DFT results

Task: estimate the DFT (r2SCAN) result for Li4Sr3Si2N6 in C2/m.
Answer: mass density 3.76 g cm⁻³, energy relative to competing phases 70 meV atom⁻¹ and atomisation energy per atom 4.32 eV per atom

Q: What does DFT (r2SCAN) give for Rh2In2Sb in P2_1/m?
A: The formation energy per atom is -0.5 eV per atom.

Task: estimate the DFT (PBEsol) result for Hf5Tl2B8 in P-6m2.
Answer: mass density 12.39 g cm⁻³, energy relative to competing phases 30 meV atom⁻¹ and Fermi-level density of states 0.31 per eV per atom

Q: What does r2SCAN+rVV10 give for a Rb4CrSe4(210) slab in P4_2/nmc?
A: The surface energy is 0.2 J/m².

Q: What does r2SCAN+rVV10 give for Bi3Ga5O12 in C2/c?
A: The calculated VBM–CBM gap is 2.6 eV.

Task: estimate the DFT (r2SCAN) result for NaCu3Mn4O12 in Im-3.
Answer: first-stage gravimetric O2 release capacity 1.3 %

Q: What does DFT (r2SCAN) give for AlZr2SiTe2 in P-4m2?
A: The total magnetic moment per atom is 0.0 μB per atom.

Task: estimate the DFT (r2SCAN) result for the (10-12) surface of SmPt4B in P6/mmm.
Answer: E_vac − E_F 4.6 eV

Task: estimate the r2SCAN+rVV10 result for RbAg2I3 in Pnma.
Answer: bulk elastic modulus 14 GPa

Q: What does DFT (r2SCAN) give for Ni13Pd4PtIn6N4 in Pmm2?
A: The formation energy per atom is -0.2 eV per atom.

Q: What does DFT (r2SCAN) give for a Sc2TeS2(011) slab in Immm?
A: The E_vac − E_VBM is 5.8 eV.

Q: What does r2SCAN+rVV10 give for Li2VCl6 in R-3?
A: The total magnetic moment per atom is 0.1 μB per atom.